First-principles data

Calculations on CGa4O4 [No. 36] with r²SCAN (remark: without LO-TO splitting) yield a highest zone-center phonon of 807 cm-1. With r²SCAN, we obtain for GeIrMnTi [No. 216] (remark: signs depend on the cell's orientation) a piezoelectric strain coefficient (d14) of -4.5 pC/N. Calculations on AsGaO4 [No. 20] with r²SCAN yield an elastic constant (C44) of 38.1 GPa, an elastic constant (C55) of 38.1 GPa and an elastic constant (C66) of 19.8 GPa. With r²SCAN, we obtain for B4C [No. 8] a powder d of 1.36 pm/V, a largest d with pump and harmonic polarised alike of 2.67 pm/V and a Miller ratio of 0.007 pm/V. With r2SCAN + SOC, we obtain for holes in rock-salt ClNa a Seebeck coefficient at 300 K (doping 1e+18 per cm³) of 696 μV/K, a Seebeck coefficient at 300 K (doping 1e+19 per cm³) of 498 μV/K, a Seebeck coefficient at 300 K (doping 1e+20 per cm³) of 304 μV/K and a Seebeck coefficient at 300 K (doping 1e+21 per cm³) of 143 μV/K. Calculations on Rb2Se3 [No. 36] with r2SCAN + SOC (remark: The undoped crystal's own electrons and holes change the coefficient by 10 μV/K or more up to 10¹⁹ per cm³ at 900 K, and the second set's often at heavier doping and lower temperature too. Those values, of which some even have their sign reversed, hang on the gap, and on giving electrons and holes the same relaxation time. r2SCAN usually makes a gap too narrow. HSE06 gives these bands a gap of 1.55 eV) yield a undoped conductivity over relaxation time (a, 600 K) of 0.0019 ×10¹⁸ per Ω m s, a undoped conductivity over relaxation time (a, 900 K) of 0.075 ×10¹⁸ per Ω m s, a undoped conductivity over relaxation time (b, 600 K) of 0.00012 ×10¹⁸ per Ω m s, a undoped conductivity over relaxation time (b, 900 K) of 0.0039 ×10¹⁸ per Ω m s, a undoped conductivity over relaxation time (c, 600 K) of 0.0011 ×10¹⁸ per Ω m s and a undoped conductivity over relaxation time (c, 900 K) of 0.043 ×10¹⁸ per Ω m s. Calculations on IrSi3P2 [P1] with HSE06 yield an electronic permittivity of 13.8, a refractive index of 3.72, a birefringence of 0.184, a reflectance below the gap of 0.332 and an electronic polarisability of 19.4 Å³ per formula unit. With r2SCAN+rVV10, we obtain for Cu2HgSe4Sn [No. 31] (remark: may be too low, without LO-TO splitting) a highest phonon frequency of 238 cm-1. With r²SCAN, we obtain for the Ge 3d core level of In7GeIrO8 [F-43m] (reference: germanium, in space group 227) a binding energy from the valence band top of 29.72 eV, a binding energy shift of 0.36 eV, an initial state part of the shift of -0.36 eV and a screening part of the shift of 0.73 eV. With r²SCAN, we obtain for BO4Sb [No. 141] (300 K) a lattice thermal conductivity within one 100 nm grain (a) of 12 W/(m K), a lattice thermal conductivity within one 100 nm grain (b) of 12 W/(m K) and a lattice thermal conductivity within one 100 nm grain (c) of 15 W/(m K). With r2SCAN+rVV10, we obtain for ScSe3 [No. 63] a highest phonon frequency of 251 cm-1, a mean phonon frequency of 147 cm-1, a Debye temperature of the mean phonon frequency of 282 K, a widest phonon gap of 0 cm-1, a zero point energy of 27.3 meV/atom and an isochoric specific heat at 298 K of 0.338 J/(g K). Calculations on Cs2Ni(SO4)2·6H2O [P21/c] with r2SCAN+U and HSE06 yield a static dielectric constant of 5.0.